DFT results

Task: estimate the r2SCAN meta-GGA result for LiRhTl₂ (P4/mmm) (remark: the magnetic order is undecided).
Answer: largest atom-resolved magnetic moment 0.26 μB, magnetic polarization J 0.04 T, spin polarization ratio at the Fermi energy (absolute value) 22 % and lowest energy among non-FM spin configurations, referenced to FM 2 meV per magnetic atom

Q: What does r2SCAN+U give for CoSiO3 (C2/c)?
A: The largest atom-resolved magnetic moment is 2.63 μB, the magnetic polarization J is 0.00 T and the lowest energy among non-FM spin configurations, referenced to FM is -3 meV per magnetic atom.

Q: What does r2SCAN meta-GGA give for Mg3Fe9Cr4O24 (P1)?
A: The largest atom-resolved magnetic moment is 3.71 μB, the magnetic polarization J is 0.00 T and the lowest energy among non-FM spin configurations, referenced to FM is -209 meV per magnetic atom.

Task: estimate the DFT (PBE) result for TiV₂Mn (F4̄3m).
Answer: largest atom-resolved magnetic moment 0.67 μB, magnetic polarization J 0.00 T, spin polarization ratio at the Fermi energy (absolute value) 0.0 % and lowest energy among non-FM spin configurations, referenced to FM -8 meV per magnetic atom